Calculated properties

r²SCAN gives In-substituted β-Ga2O3 (C2/m, In on Ga sites, In/(In+Ga) = 4.17 at.%, 1.6×10²¹ cm⁻³) (periodic array of neutral dopants, site beside 6 O, at the undoped r2SCAN lattice, site symmetry m) (remark: not checked against measurements) a mean nearest-neighbor distance of In of 2.127 Å, a shortest nearest-neighbor distance of In of 2.064 Å, a longest nearest-neighbor distance of In of 2.189 Å, a displacement of In from the lattice site of 0.05 Å, a mean nearest-neighbor distance of the replaced atom in the undoped host of 1.998 Å and a mean linear lattice strain if the cell were freed of 0.451 %.